Simulation summary

Task: estimate the GGA-PBEsol result for monoclinic Y5Se7 [C2/m].
Answer: total magnetic moment per atom 0.00 Bohr magnetons per atom

Q: What does DFT-LDA give for monoclinic Pd4AuBi [C2/m]?
A: The incompressibility is 182 GPa.

Q: What does HSE give for Bi3ScS6 [R-3]?
A: The computed direct band gap is 2.64 eV, the crystallographic density D_x is 5.42 g/cc and the energy above the convex hull of competing phases is 44 meV/atom.

Task: estimate the r²SCAN0 result for yttrium gallium garnet (Y3Ga5O12).
Answer: formation enthalpy -2.88 eV/atom